Computed values

We ran PBE+D3 on Sb2Se2Te [R-3m] ((0001)-plane biaxial strain: +1%) and found that its theoretical smallest direct gap is 0.168 eV.